crystal & symmetry & theory & result \\
\hline
monoclinic K$_3$UO$_4$ & P2/c & r²SCAN+U & magnetic moment 0.0 μ_B/atom \\
monoclinic CmBr$_2$Cl & Pm & r²SCAN+rVV10 & nearest-neighbour distance d(Cm–Cl) 2.84 Å; nearest-neighbour distance d(Cm–Br) 2.98 Å \\
rhombohedral FrPaCl$_6$ & R$\bar{3}$m & r²SCAN+rVV10 shifted to the HSE06 gap & threshold energy for direct absorption of 1 per micrometer 4.47 eV; computed absorption onset relative to the band gap 0.29 eV; threshold energy for direct absorption of 10 per micrometer 4.53 eV; direct contribution to the absorption coefficient at 589 nm 0.00 per μm; ideal solar cell efficiency for a 0.5 μm thick absorber with direct absorption only 0.0 % \\
cubic TiMn$_2$Co & F$\bar{4}$3m & r²SCAN & free-carrier plasma frequency 2.65 eV; rms Fermi velocity ⟨v_F²⟩^(1/2) 2.88 ×10⁵ m/s; product of resistivity and mean free path 20.3 ×10⁻¹⁶ Ω m²; spin polarization of the current -100 % \\
monoclinic Ba$_2$MgBr$_6$ & P2$_1$/c & r²SCAN+rVV10 & first-neighbor distance r(Mg–Br) 2.63 Å; first-neighbor distance r(Ba–Br) 3.24 Å \\
monoclinic TaNi$_2$Se$_2$S & P2$_1$/m & r²SCAN+rVV10 & shear modulus μ 24.7 GPa; E-modulus 62.7 GPa; Poisson's ratio (μ) 0.27; calculated density 7.28 g/cc; bulk modulus under hydrostatic loading 34.4 GPa; elastic anisotropy index Aᵁ 5.4 \\
trigonal WMoSe$_4$ & P$\bar{3}$m1 & r²SCAN+rVV10 & electron effective mass 0.78 m_e \\
tetragonal CaAl$_{12}$ & I4/mmm & r²SCAN & occupation n_3p per Al atom 2.1; centroid of the occupied Al 3p PDOS (E$_F$ = 0) -4.20 eV \\
orthorhombic IrAu$_2$Zn$_3$ & Cmmm & r²SCAN & bandwidth of hyperbolic dispersion 0.00 eV; mean imaginary part of the interband dielectric function from 800 to 2500 nm 36 \\
orthorhombic Sc$_4$N$_2$Te$_3$ & Pnma & r²SCAN & ΔE$_f$ -1.7 eV per atom \\
Mg3Au4In & P4/mmm & r²SCAN & electronic density of states N(E$_F$) with SO coupling 0.25 per eV per atom \\
tetragonal Sr$_2$MgAg$_3$Ga$_4$ & P$\bar{4}$m2 & r²SCAN & strontium 4d density of states at the Fermi energy per eV per strontium atom 0.55; silver 4d density of states at the Fermi energy per eV per silver atom 0.076; gallium 4s density of states at the Fermi energy per eV per gallium atom 0.050; gallium 4p density of states at the Fermi energy per eV per gallium atom 0.76 \\